When Ge on W's site in amorphous WSi2 (mean over sites) is calculated with PBEsol on r2SCAN geometries (remark: not checked against measurements; a learned potential made the glass; other atoms move most in some hops; some hops differ from the host atom's; only 2 sites gave a value; sites were chosen for an easy hop of the host's atom), the activation energy of the vacancy hop relative to W's own (barrier difference less binding) is -1.66 eV.

We ran RPBE on r2SCAN geometries on substitutional Bi on the W site in amorphous W₅₀Si₂₀N₃₀ (average over sites) (remark: not checked against measurements; a learned potential made the glass; other atoms move most in some hops; some hops differ from the host atom's; only 1 site gave a value; sites were chosen for an easy hop of the host's atom) and found that its activation energy of the vacancy hop relative to W's own (barrier difference less binding) is -2.75 eV.